Calculated properties

At the RPBE on rescaled r2SCAN geometries level, an extra F atom in amorphous W2C (mean over cells, most stable site half filled in equilibrium with ideal F2 gas) (remark: not checked against measurements; the glass itself settled at a site, which makes this unsure; a most stable site has a host atom moved to another place, and a lower one may have been missed; the search's rougher settings may have chosen the wrong site or path; a learned potential made the glass) shows a log₁₀(P_gas/1 bar) at T = 25 °C of -39.2, a log₁₀(P_gas/1 bar) at T = 100 °C of -29.6 and a log₁₀(P_gas/1 bar) at T = 400 °C of -12.7.